{"formula": "a 3-atom Mn cluster on monolayer MoTe2", "xc": "r2SCAN+rVV10", "remark": "this method missed its lab check; reactions weren't searched for, so a lower one may exist", "energy of a form that breaks surface bonds, relative to the lowest intact form [eV]": -3.62}
{"formula": "Nb cluster with 2 atoms on θ-TaN(0001), the next N sites being fully occupied by NH", "xc": "DFT (PBEsol)", "remark": "an idealized termination; the same calculation in r2SCAN+rVV10 missed its lab check; reactions weren't searched for, so a lower one may exist", "energy of a form that breaks surface bonds, relative to the lowest intact form [eV]": -3.94}
{"formula": "a 3-atom Mn cluster on bare wurtzite ZnO(10-10)", "xc": "r2SCAN+rVV10", "remark": "this method missed its lab check; reactions weren't searched for, so a lower one may exist", "energy of a form that breaks surface bonds, relative to the lowest intact form [eV]": -0.40}
{"formula": "Rh_n cluster (n = 5) on silylated α-cristobalite SiO2(101) (OSiMe3 coverage 2.4 nm⁻², OH coverage 2.4 nm⁻²)", "xc": "r2SCAN+rVV10", "remark": "this method missed its lab check; reactions weren't searched for, so a lower one may exist", "energy of a form that breaks surface bonds, relative to the lowest intact form [eV]": -0.83}
{"formula": "a 2-atom Mn cluster on monolayer 1T-PtSe2", "xc": "r2SCAN+rVV10", "remark": "this method missed its lab check; reactions weren't searched for, so a lower one may exist", "energy of a form that breaks surface bonds, relative to the lowest intact form [eV]": -2.07}
{"formula": "W_6/Si(100)-p(2×2), clean, asymmetric dimers", "xc": "r2SCAN+rVV10", "remark": "this method missed its lab check; reactions weren't searched for, so a lower one may exist", "energy of a form that breaks surface bonds, relative to the lowest intact form [eV]": -2.12}
{"formula": "a 3-atom Mn cluster on bare C54-TiSi2(001)", "xc": "r2SCAN+rVV10", "remark": "the thin slab distorts; the surface is metastable, as it has a lower form; this method missed its lab check; reactions weren't searched for, so a lower one may exist", "energy of a form that breaks surface bonds, relative to the lowest intact form [eV]": -1.26}